DFT results

r²SCAN+rVV10 predicts that NbTe2Cl5 in P-1 has a volumetric mass density of 3.87 g/cc, a decomposition energy (negative if stable) of 55 meV/atom and a cohesive energy (E_coh) of 3.42 eV per atom. DFT (PBE) predicts that Ni2P in P-62m has a volumetric mass density of 7.33 g/cc, a decomposition energy (negative if stable) of 1 meV/atom, a cohesive energy (E_coh) of 4.82 eV per atom and a density of states at the Fermi level of 0.72 per eV per atom. Experiment gives it a density of 7.2 g/cm³ (pycnometry). r²SCAN+rVV10 gives the lithium tantalum nitride LiTaN2 in R-3m, #166 a volumetric mass density of 8.70 g/cc, a decomposition energy (negative if stable) of 49 meV/atom and a cohesive energy (E_coh) of 6.16 eV per atom. r2SCAN meta-GGA predicts that the cesium vanadium bromide Cs3V2Br7 in Cmmm, #65 has a volumetric mass density of 4.17 g/cc, a decomposition energy (negative if stable) of 25 meV/atom and a cohesive energy (E_coh) of 3.42 eV per atom. DFT (PBE) predicts that P in Pm-3m has a volumetric mass density of 3.51 g/cc and a decomposition energy (negative if stable) of 127 meV/atom. In the lab, P (white, I-43m) shows a density of 1.823 g/cm³ (given as relative density). DFT (PBE) gives AgAlSi2O6 in C2/c, #15 a volumetric mass density of 4.40 g/cc, a decomposition energy (negative if stable) of 87 meV/atom and a cohesive energy (E_coh) of 5.74 eV per atom. DFT (PBE) gives Li5MnN4 in Pmmn a volumetric mass density of 2.42 g/cc, a decomposition energy (negative if stable) of -31 meV/atom and a cohesive energy (E_coh) of 3.84 eV per atom. DFT (PBE) gives the iron scandium oxide Fe2ScO6 in P-31m, #162 a volumetric mass density of 4.55 g/cc and a cohesive energy (E_coh) of 5.45 eV per atom. r2SCAN meta-GGA predicts that Lu2Co3Ir in P63/mmc (no spin) has a volumetric mass density of 13.50 g/cc, a cohesive energy (E_coh) of 5.32 eV per atom and a density of states at the Fermi level of 0.488 per eV per atom. r²SCAN+U+rVV10 gives the lithium lutetium vanadium oxide Li5Lu3V2O10 in P-1, #2 a volumetric mass density of 6.51 g/cc and a decomposition energy (negative if stable) of 68 meV/atom. r2SCAN meta-GGA predicts that CaMgSn3S8 in R3m has a volumetric mass density of 3.57 g/cc and a cohesive energy (E_coh) of 3.77 eV per atom. r2SCAN meta-GGA gives SrGe2S5 in C2, #5 a volumetric mass density of 3.32 g/cc and a cohesive energy (E_coh) of 3.92 eV per atom.